Calculated properties

diamond cubic Si, complex of interstitial vanadium and substitutional gold, charge +2, spin 1, about C2v symmetry, nucleus: V with 9 Si at 2.45 to 2.77 Å and 1 Au at 2.75 Å, part of the defect and with the most spin
functional: HSE06
remark: transition-metal guests' couplings missed their lab check; the orbital term is left out, and may be large
A(⁵¹V) principal value (smallest in magnitude): -66.0 MHz
A(⁵¹V) principal value (second largest in magnitude): -88.2 MHz
largest-magnitude principal value of the ⁵¹V hyperfine tensor: -104 MHz
isotropic hyperfine coupling of vanadium-51 due to core polarisation: -265 MHz

anatase TiO2 (space group I41/amd), vanadium (V, which isn't a vacancy) on Ti's site, charge +2, spin 1/2, about C1 symmetry, nucleus: V with 6 O at 1.69 to 2.09 Å, part of the defect, 2.09 Å from the atom with the most spin
functional: HSE06
remark: transition-metal guests' couplings missed their lab check; a lower, rearranged state exists
A(⁵¹V) principal value (smallest in magnitude): -12.4 MHz
A(⁵¹V) principal value (second largest in magnitude): -15.9 MHz
largest-magnitude principal value of the ⁵¹V hyperfine tensor: -18.6 MHz
isotropic hyperfine coupling of vanadium-51 due to core polarisation: 7.66 MHz